Simulation summary

With DFT (PBEsol), we obtain for the (010) face of monoclinic PtNiCu2 in Cm (4.0 Å slab) a mean NN distance of 2.445 angstrom, a distance between the top and bottom atomic planes of the slab of 2.593 angstrom and a smallest interatomic separation of 2.281 angstrom.